Crystal, Space group, System, Theory, Remark, Result
trigonal Pd2Al3, "P-3m1, No. 164", "N at a vacancy of Pd near Pd on Al's site, substituting one 2d Al atom", RPBE, not checked against measurements, "formation energy relative to that of interstitial N next to a vacancy of Al, vacancy on the 2d Al site, in a hole beside the vacant site -0.59 eV"
Ge(110) with a single hydrogen atom chemisorbed on each first-layer germanium atom, -, "etch step (*Ge)(*GeH)2GeF + F2(g) → (*GeH)2GeF2 + *GeF (F2 breaking the Ge-Ge back bond), A_cell = 1.36 nm²", r2SCAN+rVV10, not checked against measurements, energy of the product state with respect to the non-interacting reactants -6.17 eV
interstitial Ti solute atom in organically modified silicate glass (SiCOH) with two methyl groups to every three Si, -, "energetically preferred site of each cell, arithmetic mean over cells", DD-PBE0 on r2SCAN geometries, not checked against measurements; the glass is a bond-switching model; this method may prefer other sites, transition level ε(+/0) measured from the VBM 6.47 eV
hexagonal La2O3, "P-3m1, No. 164", substitutional Ga impurity at the La site, DD-RSH-CAM, r2SCAN misplaces the host's 4f levels; the carriers may be the host's own; a charge may not be stable; the host's gap may be too wide, transition level ε(3+/2+) measured from the VBM 1.47 eV; transition level ε(3+/2+) measured down from the CBM 4.76 eV; transition level ε(2+/0) measured from the VBM 1.84 eV; transition level ε(2+/0) measured down from the CBM 4.39 eV
Si(110) with a single fluorine atom chemisorbed on each first-layer silicon atom, -, "etch step (*Si)(*SiF)2SiF + Cl(g) → (*Si)(*SiF)SiClF + *SiF• (Cl• breaking the Si-Si chain bond), A_cell = 1.25 nm²", r2SCAN+rVV10, other bonds change too; the saddle covers only a later part of the step; the saddle may be that of another motion, Si-Cl distance at the transition state (a bond that the reaction forms) 2.04 Å; TS bond distance of the Si–Si bond cleaved in the reaction 3.85 Å; lower bound for the imaginary wavenumber at the transition state 451 cm-1
orthorhombic HfSi2, "Cmcm, No. 63", "self-supporting film (orientation (010), thickness 0.97 nm), 6-atomic-layer slab, both surfaces Si-terminated, unrelaxed spacing of 2.10 Å to the subsurface Hf layer, T = 300 K, transport along [100]", RPBE on rescaled r2SCAN geometries, not checked against measurements, ballistic Landauer conductance per unit width at μ − EF = -0.2 eV 11.3 G₀/nm; ballistic Landauer conductance per unit width at μ − EF = -0.1 eV 11.5 G₀/nm; ballistic Landauer conductance per unit width at μ − EF = +0.1 eV 10.5 G₀/nm; ballistic Landauer conductance per unit width at μ − EF = +0.2 eV 9.50 G₀/nm
a-HfAl2O5, -, "one H2 molecule, site of lowest insertion energy in one supercell, nearest atom of the unperturbed glass 2.29 Å from its center, tightest contact H–O 2.01 Å, thermal motion neglected", r2SCAN+rVV10, "a learned potential made the glass; for the intact gas, which may also react with the glass", harmonic wavenumber ν̃ of the highest-frequency guest mode in a rigid glass matrix 4330 cm-1; 2nd highest harmonic frequency of the guest (host atoms fixed) 740 cm-1; harmonic wavenumber ν̃ of the 3rd highest guest mode in a rigid glass matrix 570 cm-1; 4th highest harmonic vibrational wavenumber of the guest in the rigid glass 480 cm-1; 5th highest harmonic vibrational wavenumber of the guest in the rigid glass 400 cm-1; 6th highest harmonic vibrational wavenumber of the guest in the rigid glass 350 cm-1
α-Al2O3, -, "substitutional Ta impurity at the Al site, q = +1, S = 1/2, approximately C1 symmetry", DD-PBE0 on HSE06 geometries, -, net unpaired spin on all aluminum atoms combined 0.03 electrons; net unpaired spin on all oxygen atoms combined 0.25 electrons; net unpaired spin on all tantalum atoms combined 0.72 electrons
polar orthorhombic (Pca21) Hf0.5Zr0.5O2 with K on 6.25% of the cation sites and compensating vacancies on 4.69% of the O sites, -, "stress-free, one quasi-random Hf15Zr15K2O61 cell, single domain, axis 1 the long one and 3 along the polarization as counted from fluorite", DFT-HSE06, not checked against measurements; a more distorted form of the stress-free polar phase is lower, e33 piezoelectric coefficient -0.93 C m⁻²; e31 piezoelectric coefficient -1.47 C m⁻²; e32 piezoelectric coefficient -1.61 C m⁻²; e15 piezoelectric coefficient -0.27 C m⁻²; e24 piezoelectric coefficient 0.40 C m⁻²
lone V ad-atom on Ag(111), -, -, RPBE, the same calculation in r2SCAN+rVV10 missed its lab check on metal adatoms, "E_ads (vs. isolated atom, negative = bound) -1.901 eV"
a Ge dangling bond (backed by two Si and one Ge) near the interface of SiO2 on relaxed Si0.5Ge0.5(001), -, "0.9 Å into the Si0.5Ge0.5 from interface 1, total charge 0, reaction: Ge-H + H2O → Ge-OH + H2", DFT-HSE06, one path at one site in one model; not checked against measurements, energy barrier from the initial state to the transition state 2.19 eV; reverse barrier 0.88 eV; reaction energy ΔEr (EFS − EIS) 1.31 eV
luzonite Ga3AlAs4, P-43m, "vanadium (V, which isn't a vacancy) on Ga's site, an ordered alloy", DFT-HSE06, this method missed its lab check on levels, zero-phonon line for hole capture in charge state -1 1.33 eV; Franck–Condon shift for hole capture at charge -1 0.17 eV; average vibrational quantum for hole capture by a center of charge -1 25 meV; Huang–Rhys factor (lower bound) for hole capture in the -1 charge state 6.8; classical activation barrier to radiationless hole capture at a centre of charge -1 1.99 eV; vertical emission energy for radiative hole capture by the -1 state 1.16 eV
reaction Co(EtCp)2* → Co(cyclo[C(CHCH3)CHCHCHCH])(EtCp)* + H* on Si-terminated CoSi2(111) precovered with 4.7 I per nm², -, slab cell with a surface area of 1.49 nm², harmonic transition-state theory on rev-vdW-DF2, "this method missed its lab check on clean surfaces' barriers; includes a transfer of charge that depends on the cell, and is probably overstated; may be too fast, as any rise to the separated fragments isn't counted", log10 of the forward rate constant in s⁻¹ at 200 °C 2.8; log10 of the forward rate constant in s⁻¹ at 300 °C 4.6; log10 of the forward rate constant in s⁻¹ at 400 °C 5.8
regular Si-O bond near the interface of HfO2/nitrided SiO2 on Si(001), -, "1.4 Å into the amorphous SiO2 from interface 2, the first interface of SiO2 with HfO2, total charge 0, reaction: Si-O + H2 → Si-H + H-O", r2SCAN + transition-state theory with a kT/h prefactor, one path at one site in one model; an end point may not be fully relaxed; not checked against measurements, "log10(k_reverse [s⁻¹]) at 125 °C, incl. ZPE 7.6; log10(k_reverse [s⁻¹]) at 400 °C, incl. ZPE 10.0"
Sn at the Σ9 (114)[1-10] symmetric tilt grain boundary in fcc Rh, -, one solute atom per 1.23 nm², RPBE, the same calculation in r2SCAN missed its lab check, "ΔE_seg for the most stable segregation site, bulk Rh substitutional reference (negative = attractive) -0.60 eV"
reaction Cu(hfac)(cod)(g) + 18/5 H2O(g) → Cu(s) + cod(g) + 14/5 CO2(g) + 11/10 C2H2(g) + 6 HF(g), -, "cod: 1,5-cyclooctadiene, hfac: hexafluoroacetylacetonate", RPBE//rev-vdW-DF2, "this method missed its lab check, putting depositions too far uphill", "reaction energy without zero-point or thermal corrections -0.95 eV; ΔG_rxn (200 °C, each gas at 1 bar) -5.86 eV; ΔG_rxn (300 °C, each gas at 1 bar) -6.79 eV; ΔG_rxn (400 °C, each gas at 1 bar) -7.73 eV"
α-quartz GeO2, P3121, "Hf on Ge's site next to Hf on Ge's site, charge +1, spin 1/2, about C1 symmetry, nucleus: Hf with 4 O at 1.91 to 2.09 Å, part of the defect, 2.09 Å from the atom with the most spin", PBEsol on HSE06 geometries, "a lower, rearranged state exists", Voronoi spin population of the atom -0.006 electrons
a-Zn2SiO4, -, "reaction Zn-O + HCl → Zn-Cl + H-O of one molecule with one Zn-O bond, one scissile bond of 3.36 Å picked for a low-energy TS, attacked Zn centre bearing 3 O, departing O bearing 1 Si and 2 Zn at 64°, 113° and 139° to the scissile bond", r2SCAN+rVV10, this method missed its lab check on reaction energies; a learned potential made the glass; other bonds change too; the search is unsure in glasses with a metal; the molecule falls apart with no barrier; the attacked bond doesn't fully break; counted from a lower form of the glass, "reaction free energy (25 °C, 1 bar of each gas) -1.45 eV; reaction free energy (400 °C, 1 bar of each gas) -0.84 eV; reaction free energy (900 °C, 1 bar of each gas) -0.06 eV"
α-cristobalite SiO2(101) with 4.9 single silanols per nm², -, "band of the O-H stretch of weakly hydrogen-bonded OH bonded to Si (the lower in wavenumber of 2 such; one mode per cell) at the reacting site before the step Hf-O-H* + TiCl4 → Hf-O-TiCl3* + HCl (earlier: HfCl4 binds at O-H and loses Cl as HCl, then H2O replaces the grafted group's Cl with OH, releasing HCl (three times)), 1.6 nm² cell", r2SCAN+rVV10, such values missed their lab check in r2SCAN+rVV10; rough for a hydrogen-bonded group, fundamental frequency in the Morse oscillator model 3484 cm-1
InAs, -, "substitutional Co impurity at the In site, charge state -1, 3 unpaired electrons, free-carrier scattering neglected, defect concentration 1 × 10²⁰ cm⁻³", HSE06 (partly with r2SCAN force constants) + T-matrix and Boltzmann transport, the same calculation in r2SCAN missed its lab check on dopants that give free carriers; the defect's scattering is probably a little low; leaves out scattering by the defect's spin or reorientation, mode-averaged phonon-defect scattering rate at ν = 0.5 THz 0.041 ns⁻¹; mode-averaged phonon-defect scattering rate at ν = 1 THz 0.91 ns⁻¹; mode-averaged phonon-defect scattering rate at ν = 1.5 THz 11 ns⁻¹; mode-averaged phonon-defect scattering rate at ν = 2 THz 50 ns⁻¹
cubic GaP, "F-43m, No. 216", "Ga recoil, E_PKA = 27.1 eV, one run, T = 0 K, 144 atoms, CN = 4 (P), initial velocity along [-1 0.15 0.55], 46° off the PKA→bonded neighbor vector, impact parameter b = 1.1 Å to P 4.4 Å ahead", r2SCAN molecular dynamics, -, PKA displacement at t = 5.22 fs 0.45 Å; PKA displacement at t = 7.88 fs 0.67 Å; PKA displacement at t = 11.99 fs 1.01 Å; PKA displacement at t = 17.75 fs 1.45 Å; PKA displacement at t = 26.87 fs 2.12 Å; PKA displacement at t = 39.2 fs 2.88 Å
wurtzite AlN co-doped with Sr (4.17% of cation sites) and Si (4.17% of cation sites), -, "zero stress, one Al44Sr2Si2N48 SQS supercell, coherent switching path through the planar layered-hexagonal structure", DFT (LDA), not checked against measurements, "polarization switching barrier 245.1 meV per formula unit; energy of the polarization-reversed state with respect to the starting state, for a fixed dopant arrangement 4.4 meV per formula unit; Psp (half the switching charge along c) 134.0 μC/cm2"
bixbyite Sc2O3, -, "substitutional Pt impurity at the Sc site, substitutional on Wyckoff letter d (multiplicity 24), surrounded by 6 oxygen atoms averaging 2.12 Å away", DFT-HSE06, a charge may not be stable; the carriers may be the host's own, upper limit of the stable charge-state range 3 e
In-P bond oxidation in an aqueous medium with H2O2 as the oxidizing agent (InP represented by an In(OH)2(H2O)-PH2 cluster), -, "1 extra explicit H2O, 1 M etchant, multistep oxidation", r2SCAN-D4/SMD//B3LYP-D4, "this method missed its lab check; in ωB97M-V/SMD it lies below a neighboring minimum, so is no barrier from that side; includes the metal's uptake of water; the metal may hold too few waters", "relative free energy of TS3 (2 H transfers, 25 °C, isolated reactants = 0) -308.3 kJ mol⁻¹"